Calculations on one Nb atom on free-standing monolayer 1T-HfSe2 with one Se vacancy in the upper face with r²SCAN+rVV10 (remark: this method missed its lab check) yield an energy at the most stable site relative to an adatom on the pristine sheet of -0.60 eV.
Calculations on one Li adatom on unsupported graphene with one missing C atom, under 2% biaxial tension with RPBE on r²SCAN+rVV10 geometries (remark: the same calculation in r2SCAN+rVV10 missed its lab check) yield an energy at the most stable site relative to an adatom on the pristine sheet of -1.43 eV and a transition-state energy for passing through the sheet, relative to an adatom on the pristine sheet of 1.01 eV.
Calculations on a single Cr atom on unsupported monolayer hexagonal BN with one B vacancy at 2% equibiaxial tensile strain with RPBE on r²SCAN+rVV10 geometries (remark: the same calculation in r2SCAN+rVV10 missed its lab check) yield an energy at the most stable site relative to an adatom on the pristine sheet of -8.74 eV and a transition-state energy for passing through the sheet, relative to an adatom on the pristine sheet of -7.49 eV.
With HSE06-D3(BJ) on r²SCAN+rVV10 geometries, we obtain for one S atom on freestanding N-doped porous graphene (one C₆ ring removed, N substituting for the 6 rim atoms) (remark: barely checked against measurements) an energy relative to an adatom on the pristine sheet, at its deepest site of -0.98 eV.